Compound	Symmetry	Case	Method	Remark	Result
3C-Ag	-	vacancy-mediated Mg diffusion on the Ag sublattice, path: the lowest for long-range travel	r2SCAN	the same calculation in PBEsol missed its lab check	ΔV_m (> 0 if the migration barrier rises under compression) 3.3 Å3; rate of change of the diffusion barrier with equibiaxial tensile strain in the (111) plane, lowest value over orientations -27 meV/%; rate of change of the diffusion barrier with equibiaxial tensile strain in the (111) plane, highest value over orientations -19 meV/%; smallest signed change in migration barrier per unit tensile strain over all orientations, uniaxial stress along [100] -53 meV/%; highest change in migration barrier per unit tensile strain over all orientations, uniaxial stress along [100] 24 meV/%
HfSiO4	I41/amd, no. 141	Sb diffusing interstitially, path: the lowest for long-range travel along one line, charge -1	r2SCAN	a rival form or path lies close; not checked against measurements	ΔV_m (> 0 if the migration barrier rises under compression) 0.1 Å3; rate of change of the diffusion barrier with equibiaxial tensile strain in the (001) plane -131 meV/%; strain derivative of the migration barrier for uniaxial stress along [100] (tensile strain positive) -62 meV/%
zinc-blende AlAs	F-43m	Sn migration by the interstitial mechanism, path: the lowest for long-range travel, charge +2	HSE06	a rival form or path lies close; not checked against measurements	ΔV_m (> 0 if the migration barrier rises under compression) -0.1 Å3; rate of change of the diffusion barrier with equibiaxial tensile strain in the (001) plane, lowest value over orientations -22 meV/%; rate of change of the diffusion barrier with equibiaxial tensile strain in the (001) plane, highest value over orientations 46 meV/%; smallest signed change in migration barrier per unit tensile strain over all orientations, uniaxial stress along [110] -68 meV/%; highest change in migration barrier per unit tensile strain over all orientations, uniaxial stress along [110] 47 meV/%
Ta	Im-3m	He migration by the interstitial mechanism, path: the lowest for long-range travel	PBEsol	this method missed its lab check	ΔV_m (> 0 if the migration barrier rises under compression) 0.4 Å3; rate of change of the diffusion barrier with equibiaxial tensile strain in the (110) plane, lowest value over orientations -18 meV/%; rate of change of the diffusion barrier with equibiaxial tensile strain in the (110) plane, highest value over orientations 9 meV/%; strain derivative of the migration barrier for uniaxial stress along [100] (tensile strain positive) -1 meV/%
zinc-blende GaAs	F-43m	Sb migration by the interstitial mechanism, path: the lowest for long-range travel, charge +1	HSE06	a rival form or path lies close; the same calculation in r2SCAN missed its lab check	ΔV_m (> 0 if the migration barrier rises under compression) -3.4 Å3; rate of change of the diffusion barrier with equibiaxial tensile strain in the (001) plane, lowest value over orientations 15 meV/%; rate of change of the diffusion barrier with equibiaxial tensile strain in the (001) plane, highest value over orientations 23 meV/%; smallest signed change in migration barrier per unit tensile strain over all orientations, uniaxial stress along [110] -44 meV/%; highest change in migration barrier per unit tensile strain over all orientations, uniaxial stress along [110] 67 meV/%